Simulation summary

crystal  space group  functional  n-type conductivity effective mass [m_e]
chalcopyrite NaPN₂  I4̄2d  a thermal average over PBEsol's bands (fitted to HSE06's, with spin-orbit coupling)  0.86
MgMoN₂  P6₃/mmc  a thermal average over PBEsol's bands (fitted to HSE06's, with spin-orbit coupling)  0.55
monoclinic Cu₂SiS₃  Cc  a thermal average over PBEsol's bands (fitted to HSE06's)  0.33
CuSi₂P₃  Cc  a thermal average over PBEsol's bands (fitted to HSE06's)  0.37